Simulation summary

Crystal  experimental value  Theory  Remark  Result
rhombohedral Bi(0001)/anti-Ruddlesden-Popper Ca4P2O(101) interface  -  r²SCAN+rVV10 with HSE06 band edges  this method failed a lab check: a barrier's change between two metals on one substrate  electron barrier 1.11 eV; hole barrier 0.927 eV
monoclinic CuAl(001)/half-Heusler LiAlGe(110) interface  -  r²SCAN+rVV10 with HSE06 band edges  this method failed a lab check: a barrier's change between two metals on one substrate  electron barrier 0.0608 eV; hole barrier 0.264 eV
fcc Cu(111)/hexagonal ZnS(0001)A [4H polytype] interface  Cu on ZnS: Schottky barrier for electrons 1.75 eV (300 K)  r²SCAN+rVV10 with HSE06 band edges  this method failed a lab check: a barrier's change between two metals on one substrate  electron barrier 1.80 eV; hole barrier 1.64 eV
P4/nmm TaMoN(001) on Pnma SnSe(100)  -  r²SCAN+rVV10 with HSE06 band edges  this method failed a lab check: a barrier's change between two metals on one substrate  electron barrier -0.231 eV; hole barrier 1.21 eV
tetragonal FePd(101)/cubic Mg2Ge(111) interface  -  r²SCAN+rVV10 with HSE06 band edges  this method failed a lab check: a barrier's change between two metals on one substrate  electron barrier -0.00147 eV; hole barrier 0.423 eV
bcc Nb(110)/stannite Cu2CdGeTe4(001) interface  -  r²SCAN+rVV10 with HSE06 band edges  this method failed a lab check: a barrier's change between two metals on one substrate  electron barrier 0.202 eV; hole barrier 0.323 eV
LaSi2 on CdZnTe2(001)  -  r²SCAN with HSE06 band edges  this method failed a lab check: a barrier's change between two contacts on one III–V crystal; this method failed a lab check: a barrier's change between two nitrides or other such compounds on Si or Ge  electron barrier 0.363 eV; hole barrier 1.11 eV
fcc Au(100)/hexagonal CdSe(10-10) interface, lattice match 4  Au on CdSe: Schottky barrier for electrons 0.49 eV (300 K)  r²SCAN+rVV10 with HSE06 band edges  this method failed a lab check: a barrier's change between two metals on one substrate  electron barrier 0.274 eV; hole barrier 1.18 eV
Fm-3m Co2MnGa(100) on P4/nmm LaSF(101), fit 2  -  r²SCAN+rVV10 with HSE06 band edges  this method failed a lab check: a barrier's change between two metals on one substrate  electron barrier -0.00972 eV; hole barrier 2.36 eV
InP(100) covered by Be  -  r²SCAN with HSE06 band edges  this method failed a lab check: a barrier's change between two contacts on one III–V crystal; this method failed a lab check: a barrier's change between two nitrides or other such compounds on Si or Ge  electron barrier 0.0789 eV; hole barrier 1.26 eV
Nb(110) on ZrO2-ended BaZrO3(001) (cubic perovskite structure)  -  r²SCAN+rVV10 with HSE06 band edges  -  electron barrier 0.881 eV
Pm-3m ScPt(110) on R-3 CaSnF6(01-12)  -  r²SCAN+rVV10 with HSE06 band edges  this method failed a lab check: a barrier's change between two metals on one substrate  electron barrier 0.308 eV; hole barrier 7.66 eV
Cu(111) coating on In2O3(0001) (corundum structure)  -  r²SCAN+rVV10 with HSE06 band edges  -  electron barrier -0.296 eV
C15 YNi2(110)/cubic CdS(110) interface  -  r²SCAN+rVV10 with HSE06 band edges  this method failed a lab check: a barrier's change between two metals on one substrate  electron barrier -0.0558 eV; hole barrier 2.17 eV
trigonal Sc2C(01-11)/hexagonal CdS(10-10) interface  -  r²SCAN+rVV10 with HSE06 band edges  this method failed a lab check: a barrier's change between two metals on one substrate  electron barrier -0.0521 eV; hole barrier 2.24 eV
hexagonal PtSn(10-11)/hexagonal MoTe2(0001) interface  -  r²SCAN+rVV10 with HSE06 band edges  this method failed a lab check: a barrier's change between two metals on one substrate  electron barrier 0.467 eV; hole barrier 0.742 eV